First-principles data

At the HSE06 with spin–orbit coupling level, electrons in Hf2RuPdSb2 (I-42d) shows a Seebeck coefficient at 600 K (doping 1e+18 per cm³) of -599 μV/K, a Seebeck coefficient at 600 K (doping 1e+19 per cm³) of -402 μV/K, a Seebeck coefficient at 600 K (doping 1e+20 per cm³) of -213 μV/K and a Seebeck coefficient at 600 K (doping 1e+21 per cm³) of -76 μV/K. At the r2SCAN with spin–orbit coupling level, mobile holes (h⁺) in alpha-Na2S2 (P-62m, No. 189) (remark: The undoped crystal's own electrons and holes change the coefficient by 10 μV/K or more up to 10¹⁸ per cm³ at 900 K, and the second set's often at heavier doping and lower temperature too. Those values hang on the gap, and on giving electrons and holes the same relaxation time. r2SCAN usually makes a gap too narrow. HSE06 gives these bands a gap of 1.89 eV) shows a Seebeck coefficient at 900 K (doping 1e+18 per cm³) of 605 μV/K, a Seebeck coefficient at 900 K (doping 1e+19 per cm³) of 556 μV/K, a Seebeck coefficient at 900 K (doping 1e+20 per cm³) of 361 μV/K and a Seebeck coefficient at 900 K (doping 1e+21 per cm³) of 179 μV/K.